Simulation summary

Calculations on tricarbonyl(trimethylenemethane)ruthenium adsorbed on a full inhibitor layer of (dimethylamino)trimethylsilane (bound by SiMe3(NMe2) → SiC5H14N* + ½ H2; 2.0 per nm²), less one molecule per cell, on bare tungsten(110) (1.48 nm² supercell) with rev-vdW-DF2//r²SCAN+rVV10 (remark: not checked against measurements) yield an adsorption energy for molecular (undissociated) adsorption, negative if favorable of -4.67 eV.